DFT-r2SCAN predicts that Sc₃SnN [Cmmm] has an electrons per atom (filled shells, Sc 3d) of 1.8, a band centre from the Fermi level (filled shells, Sc 3d) of -2.38 eV, an electrons per atom (filled shells, Sn 5s) of 1.4, a band centre from the Fermi level (filled shells, Sn 5s) of -8.17 eV, an electrons per atom (filled shells, Sn 5p) of 3.3 and a band centre from the Fermi level (filled shells, Sn 5p) of -2.82 eV. DFT-r2SCAN gives LaHfN₂ [R3̄m] an electrons per atom (filled shells, N 2p) of 4.1 and a band centre from the Fermi level (filled shells, N 2p) of -3.75 eV. r2SCAN+U+rVV10 gives CoOF3 [C2/m] an electrons per atom (filled shells, Co 3d) of 6.7, a band centre from the valence band top (filled shells, Co 3d) of -5.03 eV, an electrons per atom (filled shells, O 2p) of 3.7, a band centre from the valence band top (filled shells, O 2p) of -4.70 eV, an electrons per atom (filled shells, F 2p) of 5.6 and a band centre from the valence band top (filled shells, F 2p) of -3.07 eV. r2SCAN+U+rVV10 gives CsZnTiCl₆ [C2] an electrons per atom (filled shells, Cl 3p) of 5.6 and a band centre from the valence band top (filled shells, Cl 3p) of -2.97 eV.